Ta2CaO6 (P4/mmm, no. 123), on the lattice of SrTa2O6 by DFT-PBEsol (remark: doubtful) => birefringence (extraordinary less ordinary index) 0.000
InSbO3 (R3m, no. 160), at 4.5 GPa by DFT-PBEsol (remark: doubtful: two programs disagree under PBEsol) => birefringence (extraordinary less ordinary index) -0.095
NaRbTeI6 (P312, no. 149) by DFT-PBEsol (remark: doubtful: two programs disagree under PBEsol) => birefringence (extraordinary less ordinary index) -0.144
Mg3Zn2Se5 (I-4m2) by DFT-PBEsol (remark: doubtful: two programs disagree under PBEsol) => birefringence (extraordinary less ordinary index) -0.041
LiCd2GaTe4 (I-42m), at 6 GPa by DFT-r2SCAN (remark: doubtful: two programs disagree under PBEsol) => birefringence (extraordinary less ordinary index) 0.042
ordered AgBr0.2I0.8 (I4/mmm, no. 139) by DFT-PBEsol (remark: doubtful: two programs disagree under PBEsol) => birefringence (extraordinary less ordinary index) 0.003
SnSr2 (Fm-3m, no. 225) by HLE16 => birefringence (extraordinary less ordinary index) 0.000
AlGaB3N5 (R3m, no. 160) by DFT-PBEsol => birefringence (extraordinary less ordinary index) 0.018